TaMnIrRh in I-4m2, neutral Ir-on-Ta antisite, 32-atom cell by HSE → density of states within about 0.4 eV of the Fermi level 0.356 states/eV per atom, spin polarisation near the Fermi level -9.49 %, net spin moment of the cell 1.011 μB, largest spin moment on one atom 4.188 μB
ordered SrMgSi0.5Ge0.5 in P4mm, no. 99, Pb at the Mg position, 1 in every 8 substituted by HSE → density of states within about 0.4 eV of the Fermi level 0.200 states/eV per atom
Ca2Pd6As3 in P31m by BEEF-vdW → density of states within about 0.4 eV of the Fermi level 0.368 states/eV per atom
Ta5Pd in P4/mmm, no. 123, neutral interstitial H atom, periodic cell with 24 atoms by GGA-PBEsol → density of states within about 0.4 eV of the Fermi level 0.885 states/eV per atom